DFT results

[DFT-HSE06] monoclinic BiSbTe3 (P2/m), interstitial B atom, an ordered alloy, with the pure elements as reservoirs (remark: an unsure finite-size correction; a lower state may be missing; not checked against measurements): formation energy with Fermi level in mid gap = 2.07 eV, most stable charge with Fermi level in mid gap = 1 e, formation energy with Fermi level at valence band top (charge +3) = 1.17 eV, formation energy with Fermi level at valence band top (charge +1) = 1.75 eV
[DFT-HSE06] zinc-blende CdTe (F-43m), interstitial Li, with the pure elements as reservoirs (remark: a lower state may be missing; not checked against measurements): formation energy with Fermi level in mid gap = -1.12 eV, most stable charge with Fermi level in mid gap = 1 e, formation energy with Fermi level at valence band top (charge +1) = -1.91 eV
[r2SCAN with HSE06 band edges] bixbyite Sc2O3, interstitial Ti atom, with the pure elements as reservoirs (remark: a lower state may be missing; an unsure finite-size correction; not checked against measurements): formation energy with Fermi level in mid gap = 0.34 eV, most stable charge with Fermi level in mid gap = 3 e
[r2SCAN with HSE06 band edges] zircon-type HfSiO4, Au-for-Hf substitution, with the pure elements as reservoirs (remark: not checked against measurements): formation energy with Fermi level in mid gap = 12.73 eV, most stable charge with Fermi level in mid gap = -2 e
[DFT-HSE06] Al2SbAs (P-4m2), Si on Al's site, an ordered alloy, with the pure elements as reservoirs (remark: not checked against measurements): formation energy with Fermi level in mid gap = 1.23 eV, most stable charge with Fermi level in mid gap = 1 e, formation energy with Fermi level at valence band top (charge +1) = 0.56 eV
[rev-vdW-DF2 with HSE06 band edges] cubic ordered AlSb0.75As0.25 (P-43m), interstitial Ta atom, an ordered alloy, with the pure elements as reservoirs (remark: a lower state may be missing; not checked against measurements): formation energy with Fermi level in mid gap = 3.05 eV, most stable charge with Fermi level in mid gap = 1 e
[DFT-HSE06] tetragonal BaTiO3, Ir-for-Ti substitution, with the pure elements as reservoirs (remark: the perfect host is probably unstable at 0 K; a hybrid suits this metal reservoir poorly; not checked against measurements): formation energy with Fermi level in mid gap = 7.94 eV, most stable charge with Fermi level in mid gap = 0.00 e, formation energy with Fermi level at valence band top (charge +3) = 4.74 eV, formation energy with Fermi level at valence band top (charge +2) = 5.00 eV, formation energy with Fermi level at valence band top (charge +1) = 6.29 eV, formation energy with Fermi level at valence band top (charge 0) = 7.94 eV
[r2SCAN with HSE06 band edges] cubic ordered Ga0.25Al0.75P (P-43m), Si-for-Ga substitution, an ordered alloy, with the pure elements as reservoirs (remark: not checked against measurements): formation energy with Fermi level in mid gap = 0.66 eV, most stable charge with Fermi level in mid gap = 1 e
[rev-vdW-DF2 with HSE06 band edges] triclinic ordered GeSe0.25S0.75 (P-1), Al-for-Ge substitution, an ordered alloy, on the 2i site with 3 S neighbours at a mean 2.44 Å, with the pure elements as reservoirs (remark: not checked against measurements): formation energy with Fermi level in mid gap = -0.33 eV, most stable charge with Fermi level in mid gap = -1 e
[DFT-HSE06] InAl3P4 (P-43m), Sc on Al's site, an ordered alloy, with the pure elements as reservoirs (remark: a hybrid suits this metal reservoir poorly; not checked against measurements): formation energy with Fermi level in mid gap = -0.51 eV, most stable charge with Fermi level in mid gap = 0.00 e, formation energy with Fermi level at valence band top (charge 0) = -0.51 eV
[r2SCAN with HSE06 band edges] cubic ordered Ga0.75Al0.25P (P-43m), interstitial W atom, an ordered alloy, with the pure elements as reservoirs (remark: a lower state may be missing; not checked against measurements): formation energy with Fermi level in mid gap = 4.72 eV, most stable charge with Fermi level in mid gap = 0.00 e
[rev-vdW-DF2 with HSE06 band edges] orthorhombic Si2CN4 (Aea2), Ru-for-Si substitution, with the pure elements as reservoirs (remark: not checked against measurements): formation energy with Fermi level in mid gap = 6.32 eV, most stable charge with Fermi level in mid gap = 0.00 e